Computed values

Al₁₁CoY (C2/m) / r2SCAN meta-GGA / elastic constant (C11) 169 GPa / elastic constant (C12) 62.8 GPa / elastic constant (C13) 66.8 GPa / elastic constant (C22) 180 GPa / elastic constant (C23) 79.0 GPa / elastic constant (C33) 120 GPa
Ba₂C₆MgN₆O₆ (R3̄) / r²SCAN shifted to the HSE06 gap / refractive index at long wavelengths 1.85 / electronic permittivity 3.44 / refractive index at 589 nm 1.89 / birefringence at long wavelengths 0.328 / birefringence at 589 nm 0.356 / Abbe number 37
Sc3TiIr4 (P4/mmm) / r2SCAN meta-GGA / electrons per atom (filled shells, Sc 3d) 1.9 / band centre from the Fermi level (filled shells, Sc 3d) -2.93 eV / electrons per atom (filled shells, Ti 3d) 2.8 / band centre from the Fermi level (filled shells, Ti 3d) -3.43 eV / electrons per atom (filled shells, Ir 5d) 8.1 / band centre from the Fermi level (filled shells, Ir 5d) -3.22 eV
Li₃GaN₂ (lithium gallium nitride) (Ia3̄) / r2SCAN meta-GGA / field gradient Vzz (Li) 0.073 ×10²¹ V/m² / field gradient's asymmetry (Li) 0.54 / quadrupole coupling size (Li) 0.071 MHz / highest NQR line (Li) 0.037 MHz / field gradient Vzz (Ga) 0.39 ×10²¹ V/m² / field gradient's asymmetry (Ga) 0.00
BFe₂GaO₅ (Pbam) / r²SCAN+U / mean electron effective mass 0.44 m_e
C₁₈H₁₁ClN₂S (P1̄) / r²SCAN+rVV10 / electrons per atom (filled shells, C 2p) 2.8 / band centre from the valence band top (filled shells, C 2p) -4.77 eV / electrons per atom (filled shells, H 1s) 0.7 / band centre from the valence band top (filled shells, H 1s) -5.73 eV / electrons per atom (filled shells, N 2p) 3.6 / band centre from the valence band top (filled shells, N 2p) -3.23 eV
Y2Ag2Sn (P4/mbm) / r2SCAN meta-GGA / absorption of a small sphere in water (400 to 700 nm) 17 μm²/μm³ / absorption of a small sphere in water (700 to 1350 nm) 5.0 μm²/μm³
Ac₄O₇Pd (C2/m) / HSE06 hybrid DFT / calculated least direct gap 2.24 eV / calculated band gap with spin-orbit coupling 1.90 eV / calculated least direct gap with spin-orbit coupling 2.18 eV
Mn4FeO8 (C2/m) / r²SCAN+U / bulk over shear modulus 1.78 / longitudinal sound speed 6.19 km/s / transverse sound speed 3.51 km/s / mean sound speed 3.90 km/s / Debye temperature 512 K / minimum lattice thermal conductivity 1.4 W/(m K)
Ba₂CaO₆Sb (R3̄) / r2SCAN meta-GGA / quadrupole coupling size (Ca) 0.061 MHz / highest NQR line (Ca) 0.013 MHz / field gradient Vzz (Sb) 0.06 ×10²¹ V/m² / field gradient's asymmetry (Sb) 0.00 / quadrupole coupling size (Sb) 0.744 MHz / highest NQR line (Sb) 0.223 MHz
Au₄Cu₂La (I4/mmm) / r2SCAN meta-GGA / reflectance (450 nm) 51 % / reflectance (550 nm) 56 % / reflectance (633 nm) 63 % / reflectance (650 nm) 64 %
Ni7Ga3 (C2/m) / r2SCAN meta-GGA / bulk modulus 196 GPa
Nb₂S₄Se₂Ta (P3m1) / r²SCAN+rVV10 / resistivity times mean free path along worst axis 89.7 ×10⁻¹⁶ Ω m² / spin polarisation of current 24 %
C₁₄H₁₀N₂O (P1̄) / r²SCAN+rVV10 / electron mass (at 16° from b) 2.7 m_e / electron mass (at 8° from the normal to the bc plane) 7.3 m_e / electron mass (at 16° from the normal to the ab plane) 8.6 m_e
Se₃Ti₂ (P2₁/m) / r2SCAN meta-GGA / log moment slope with log volume 1.68 / hydrostatic bulk modulus 55.6 GPa
H₄O₁₀Se₂U (P2₁/c) / r²SCAN+rVV10 / hole mass (along b) 8.2 m_e / hole mass (at 17° from the normal to the bc plane) 11 m_e / hole mass (at 17° from c) 34 m_e